{"compound": "Cu₃CdO₄", "space_group": "R3̄m", "method": "GGA-PBEsol", "electronic density of states near the Fermi level (within about 0.4 eV) [states/eV per atom]": 0.673}
{"compound": "Cr₄MgGa", "space_group": "P4/nmm", "method": "r²SCAN", "remark": "not the ground state; doubtful: the cells may be in different spin or electronic states, so their differences needn't come from the stated change", "electronic density of states near the Fermi level (within about 0.4 eV) [states/eV per atom]": 0.435, "Voigt–Reuss–Hill shear modulus [GPa]": 84.05, "isotropic Young's modulus in the Voigt–Reuss–Hill (VRH) scheme [GPa]": 199.2, "single-crystal elastic constant C11 [GPa]": 230.1, "single-crystal elastic constant C12 [GPa]": 66.17, "single-crystal elastic constant C13 [GPa]": 61.53}
{"compound": "Sc₂Rh₄SnGe", "space_group": "P4/nmm", "method": "LDA (VWN)", "remark": "doubtful", "electronic density of states near the Fermi level (within about 0.4 eV) [states/eV per atom]": 0.346}
{"compound": "V₅Rh₆Ni", "space_group": "Immm", "system": "uniaxially strained by -1% along [100]", "method": "r²SCAN", "electronic density of states near the Fermi level (within about 0.4 eV) [states/eV per atom]": 0.921, "strain energy [meV per atom]": 0.761, "longitudinal stress in uniaxial tension (+) or compression (−) [GPa]": -1.706}
{"compound": "Pd₃Ni₃GeSi₅", "space_group": "P4mm", "system": "uniaxially strained by -1.2% along [110]", "method": "HSE", "electronic density of states near the Fermi level (within about 0.4 eV) [states/eV per atom]": 0.227, "strain energy [meV per atom]": 1.559, "longitudinal stress in uniaxial tension (+) or compression (−) [GPa]": -3.114}
{"compound": "MnAl₁₂", "space_group": "Im3̄", "system": "under biaxial strain of -0.75% in the (001) plane", "method": "HSE", "electronic density of states near the Fermi level (within about 0.4 eV) [states/eV per atom]": 0.195}
{"compound": "MgPt₂Ni", "space_group": "P4/mmm", "system": "spin-polarized, FM", "method": "HSEsol", "electronic density of states near the Fermi level (within about 0.4 eV) [states/eV per atom]": 0.316, "degree of spin polarisation around EF [%]": -39.39, "largest single-site spin moment (m_max) [μB]": 1.227}
{"compound": "Al₃RhCo₄Ir₄", "space_group": "P2/m", "method": "r²SCAN", "electronic density of states near the Fermi level (within about 0.4 eV) [states/eV per atom]": 0.615, "degree of spin polarisation around EF [%]": -31.86, "largest single-site spin moment (m_max) [μB]": 2.215}
{"compound": "Ga₈C₄S₂TeSe", "space_group": "Imm2", "system": "lattice fixed to that of Sc₈C₄S₂TeSe", "method": "GGA-PBEsol", "electronic density of states near the Fermi level (within about 0.4 eV) [states/eV per atom]": 0.214}
{"compound": "BaLa5S8", "space_group": "I-4", "method": "WC", "electronic density of states near the Fermi level (within about 0.4 eV) [states/eV per atom]": 0.603}
{"compound": "Sb₄MnSe₈", "space_group": "R3̄m", "method": "TASK", "electronic density of states near the Fermi level (within about 0.4 eV) [states/eV per atom]": 0.358, "degree of spin polarisation around EF [%]": 5.79, "largest single-site spin moment (m_max) [μB]": 4.309}
{"compound": "Fe5B2Si", "space_group": "I4/mcm", "system": "+2.4% uniaxial strain along [100]", "method": "r2SCAN-L", "electronic density of states near the Fermi level (within about 0.4 eV) [states/eV per atom]": 0.719, "degree of spin polarisation around EF [%]": -40.93, "largest single-site spin moment (m_max) [μB]": 2.357}
{"compound": "OsGaO₄", "space_group": "P2₁/c", "system": "under biaxial strain of -0.5% in the (100) plane", "method": "GGA-PBEsol", "electronic density of states near the Fermi level (within about 0.4 eV) [states/eV per atom]": 0.556, "strain energy [meV per atom]": 0.794, "mean in-plane stress σ∥ (positive = tensile) [GPa]": -2.094}
{"compound": "Ti₂Pt₃S₃Se₇", "space_group": "P3m1", "system": "external pressure of 4 GPa", "method": "OFR2", "electronic density of states near the Fermi level (within about 0.4 eV) [states/eV per atom]": 0.290}
{"compound": "Ta₆Te", "space_group": "C2/c", "method": "HSE", "electronic density of states near the Fermi level (within about 0.4 eV) [states/eV per atom]": 0.456}
{"compound": "Ta₆WMo₅", "space_group": "Immm", "method": "vdW-DF3-opt1", "electronic density of states near the Fermi level (within about 0.4 eV) [states/eV per atom]": 0.746}
{"compound": "CuInSbTe₄", "space_group": "Imma", "method": "r²SCAN", "electronic density of states near the Fermi level (within about 0.4 eV) [states/eV per atom]": 0.538, "Voigt–Reuss–Hill shear modulus [GPa]": 13.93, "isotropic Young's modulus in the Voigt–Reuss–Hill (VRH) scheme [GPa]": 38.26, "isotropic Poisson ratio (VRH)": 0.373, "polycrystalline P-wave velocity [km s⁻¹]": 3.314, "transverse wave speed cT in a polycrystalline solid [km s⁻¹]": 1.491}
{"compound": "SrRh2SiGe", "space_group": "Fmm2", "system": "I4mm order", "method": "SG4", "electronic density of states near the Fermi level (within about 0.4 eV) [states/eV per atom]": 0.353}
{"compound": "CaUSi₄", "space_group": "I4̄m2", "method": "r²SCAN", "electronic density of states near the Fermi level (within about 0.4 eV) [states/eV per atom]": 0.698, "degree of spin polarisation around EF [%]": 26.48, "largest single-site spin moment (m_max) [μB]": 2.106}
{"compound": "MgCdCu₄O₆", "space_group": "Pmm2", "method": "LDA", "electronic density of states near the Fermi level (within about 0.4 eV) [states/eV per atom]": 0.336}
{"compound": "Ti₁₂CO₃N₂", "space_group": "Cmm2", "method": "r²SCAN", "electronic density of states near the Fermi level (within about 0.4 eV) [states/eV per atom]": 0.517}
{"compound": "BaFePdP₂", "space_group": "F222", "method": "HSE", "electronic density of states near the Fermi level (within about 0.4 eV) [states/eV per atom]": 0.356, "largest single-site spin moment (m_max) [μB]": 3.254}
{"compound": "V₃GaC₂", "space_group": "P6₃/mmc", "method": "mTASK", "electronic density of states near the Fermi level (within about 0.4 eV) [states/eV per atom]": 0.461}
{"compound": "Hf₆Co₄Cu₅Au", "space_group": "Amm2", "system": "uniaxially strained by -1.6% along [001]", "method": "MS0", "electronic density of states near the Fermi level (within about 0.4 eV) [states/eV per atom]": 0.721}
{"compound": "W₅Si₃", "space_group": "I4/mcm", "system": "external pressure of 6 GPa", "method": "r²SCAN", "electronic density of states near the Fermi level (within about 0.4 eV) [states/eV per atom]": 0.515}
{"compound": "Ni₃GeSe₄", "space_group": "Fmm2", "method": "HSE", "electronic density of states near the Fermi level (within about 0.4 eV) [states/eV per atom]": 0.567}
{"compound": "Fe6CoSi7", "space_group": "P4/mmm", "method": "HSE", "electronic density of states near the Fermi level (within about 0.4 eV) [states/eV per atom]": 0.083, "degree of spin polarisation around EF [%]": 25.27, "largest single-site spin moment (m_max) [μB]": 1.127}
{"compound": "Ba₃NiRu₂Ir₃As₆", "space_group": "F222", "system": "under biaxial strain of +2.4% in the (100) plane", "method": "rev-vdW-DF2", "electronic density of states near the Fermi level (within about 0.4 eV) [states/eV per atom]": 0.612}
{"compound": "Sc₈Fe₃RuPd₄", "space_group": "I4/mmm", "system": "external pressure of 3 GPa", "method": "GGA-PBEsol", "electronic density of states near the Fermi level (within about 0.4 eV) [states/eV per atom]": 0.437}
{"compound": "TiNbAl6", "space_group": "Cmme", "method": "rev-vdW-DF2", "electronic density of states near the Fermi level (within about 0.4 eV) [states/eV per atom]": 0.317}
{"compound": "W₂VS₄Se₂", "space_group": "P3m1", "system": "spin polarization neglected", "method": "SCAN+rVV10", "electronic density of states near the Fermi level (within about 0.4 eV) [states/eV per atom]": 0.257}
{"compound": "In5AlN4Sb2", "space_group": "P3m1", "method": "GGA-PBEsol", "electronic density of states near the Fermi level (within about 0.4 eV) [states/eV per atom]": 0.246}